DFT results

Tl3La3ZrS8 (R-3m) / HSE06 hybrid DFT / calculated minimum direct band gap 1.92 eV / calculated band-gap energy (incl. SOC) 1.89 eV / calculated smallest direct gap including spin–orbit coupling (SOC) 1.89 eV
PbBi2O4 (C2/m) / HSE06 hybrid DFT / calculated minimum direct band gap 2.92 eV / calculated band-gap energy (incl. SOC) 2.75 eV / calculated smallest direct gap including spin–orbit coupling (SOC) 2.80 eV
(H3O)2SiF6·2H2O (P21/c) / r2SCAN+rVV10 / calculated minimum direct band gap 7.35 eV
PtIn8O8 (Fm-3m) / HSE06 hybrid DFT / calculated minimum direct band gap 1.76 eV / calculated band-gap energy (incl. SOC) 1.66 eV / calculated smallest direct gap including spin–orbit coupling (SOC) 1.66 eV
KNaSnS2 (C2/m) / HSE06 hybrid DFT / calculated minimum direct band gap 2.32 eV / calculated band-gap energy (incl. SOC) 2.31 eV / calculated smallest direct gap including spin–orbit coupling (SOC) 2.31 eV
Sr3Ta2VO9 (P-3m1) / HSE06 hybrid DFT / calculated minimum direct band gap 1.81 eV / calculated band-gap energy (incl. SOC) 1.51 eV
Tl3PrNd2Se6 (C2/m) / HSE06 hybrid DFT (remark: 4f levels left out) / calculated minimum direct band gap 2.41 eV / calculated band-gap energy (incl. SOC) 1.62 eV / calculated smallest direct gap including spin–orbit coupling (SOC) 2.24 eV
SrBi2B4O10 (P-1) / HSE06 hybrid DFT / calculated minimum direct band gap 4.98 eV / calculated band-gap energy (incl. SOC) 4.35 eV / calculated smallest direct gap including spin–orbit coupling (SOC) 4.37 eV
HgCd2O3 (R-3m) / HSE06 hybrid DFT / calculated minimum direct band gap 1.49 eV / calculated band-gap energy (incl. SOC) 1.34 eV / calculated smallest direct gap including spin–orbit coupling (SOC) 1.51 eV
Na3Fe2PdO6 (C2/m) / HSE06 hybrid DFT / calculated minimum direct band gap 2.71 eV
Li10Se4S (R-3m) / r2SCAN meta-GGA / calculated minimum direct band gap 4.09 eV
Bi2SnO5 (Pnma) / HSE06 hybrid DFT / calculated minimum direct band gap 3.10 eV / calculated band-gap energy (incl. SOC) 2.28 eV / calculated smallest direct gap including spin–orbit coupling (SOC) 2.84 eV
K4Ba2GeP4 (Cc) / HSE06 hybrid DFT / calculated minimum direct band gap 1.25 eV / calculated band-gap energy (incl. SOC) 1.25 eV
TlPbI2Cl (Cmcm) / HSE06 hybrid DFT / calculated minimum direct band gap 3.21 eV / calculated band-gap energy (incl. SOC) 2.25 eV / calculated smallest direct gap including spin–orbit coupling (SOC) 2.25 eV
Cs4H2ClF (Imma) / r2SCAN+rVV10 / calculated minimum direct band gap 3.62 eV
C4H10ClF2N (P21/c) / r2SCAN+rVV10 / calculated minimum direct band gap 6.32 eV
C16H22N2O20P4Zn3 (P-1) / r2SCAN+rVV10 / calculated minimum direct band gap 3.19 eV
Bi4SnS7 (P-3m1) / HSE06 hybrid DFT / calculated minimum direct band gap 1.09 eV / calculated band-gap energy (incl. SOC) 0.46 eV / calculated smallest direct gap including spin–orbit coupling (SOC) 0.52 eV
Na2PdO2 (Cmc21) / HSE06 hybrid DFT / calculated minimum direct band gap 3.84 eV / calculated band-gap energy (incl. SOC) 3.37 eV
C15H17NO (P21) / HSE06 hybrid DFT / calculated minimum direct band gap 4.89 eV / calculated band-gap energy (incl. SOC) 4.83 eV
Tl3Ba2UTe6 (C2/m) / HSE06 hybrid DFT / calculated minimum direct band gap 0.96 eV
K2MgSn2S6 (C2/m) / r2SCAN+rVV10 / calculated minimum direct band gap 2.40 eV / calculated band-gap energy (incl. SOC) 2.16 eV
NaYGeCl6 (P-31c) / HSE06 hybrid DFT / calculated minimum direct band gap 5.27 eV / calculated band-gap energy (incl. SOC) 5.17 eV
RbCo(SO4)2 (C2/m) / HSE06 hybrid DFT / calculated minimum direct band gap 2.52 eV